Calculated properties

PET-OMAD-S (machine-learned potential) predicts that V₂TiTa₃C₆ (P3m1) has a K0 of 289 GPa.

LDA predicts that Pb₃GeSn₂ (P3m1) has a K0 of 41 GPa.

MACE-MPA-0 (machine-learned potential) gives IrLaH₆ (R-3m) a K0 of 69 GPa.

PBEsol gives TiSSe (Pnma) a K0 of 32 GPa.

PBEsol predicts that Cd2Mg3STe4 (R3m) has a K0 of 40 GPa.

EAM (force field) gives WCu4Al3 (P4/mmm) a K0 of 109 GPa.

PET-OMAD-S (machine-learned potential) gives ordered HgS₀.₈Se₀.₂ (I4/mmm) a K0 of 75 GPa.

PBEsol gives MgInBi (F-43m) a K0 of 40 GPa.

rev-vdW-DF2 predicts that GaPSiTe (P3m1) has a K0 of 30 GPa.

PBEsol gives TaWGeSi₃ (Amm2) a K0 of 202 GPa.

PET-OMAD-S (machine-learned potential) gives CaRhGa3 (I4mm) a K0 of 72 GPa.

LDA gives BiCdCsBr₆ (P312) a K0 of 12 GPa.

SevenNet-l3i5 (machine-learned potential) gives MoZr₅N₆ (P-6m2) a K0 of 272 GPa.

HSE06 gives ScBa₂O₃F (P4/nmm) a K0 of 90 GPa.

r²SCAN predicts that SrRa₂SeS₂ (C2/c) has a K0 of 41 GPa.

PET-OMat-S (machine-learned potential) predicts that Ga₂CuPdCa (I-4m2) has a K0 of 69 GPa.

PBEsol gives ZnHg₂BeTe₄ (R3m) a K0 of 46 GPa.

PBEsol gives Pd₃Si (Pm-3m) a K0 of 206 GPa.

EAM (force field) gives CuNi₂Zr (I-4m2) a K0 of 122 GPa.

PBEsol gives Ti₄CN₂O (P2/m) a K0 of 272 GPa.

r²SCAN predicts that Al2SiS (I-42d) has a K0 of 72 GPa.

PBEsol gives NiCaBa (P2₁/m) a K0 of 18 GPa.

rVV10 gives Sn3WS2Se3 (P3m1) a K0 of 34 GPa.

PET-MAD-S 1.6 (machine-learned potential) gives PdMoZr₂ (P4/mmm) a K0 of 120 GPa.